First-principles data

Q: What does r²SCAN on an unrelaxed geometry taken from a crystal give for gaseous V2(C8H6)(C5H5)2 (C8H6 has SMILES C1=CC2=CC=CC2=C1) (from the crystal structure (P21/c, Z = 4, primitive cell)) (remark: the crystal's bond lengths may be wrong, to judge by measurements)?
A: The energy of the S = 1 state relative to the broken-symmetry S = 0 state is 50 kJ/mol, the energy of the S = 2 state relative to the broken-symmetry S = 0 state is 78 kJ/mol, the energy of the S = 0 state relative to the broken-symmetry S = 0 state is 123 kJ/mol and the energy of the S = 3 state relative to the broken-symmetry S = 0 state is 123 kJ/mol.